{"formula": "α-cristobalite SiO2(101) with 4.9 single silanols per nm²", "case": "reaction O-SiMe3* + Ta(NMe2)5 → O-Ta(NMe2)4* + SiMe3(NMe2) (inhibitor's displacement; following O-H* + SiMe3(NMe2) → O-SiMe3* + HNMe2; the grafted Si is bonded to one O of the surface), 1.63 nm² cell", "xc": "r2SCAN+rVV10", "remark": "not checked against measurements", "binding energy before reaction (negative if bound) [eV]": -1.02, "reaction energy from separated reactants to separated products [eV]": -0.37, "reaction energy for the lowest-energy site found, between separated reactants and separated products [eV]": -0.44, "pre-desorption reaction energy, from separated reactants to adsorbed products [eV]": -0.78, "energy cost of desorbing the gaseous product from the surface [eV]": 0.41}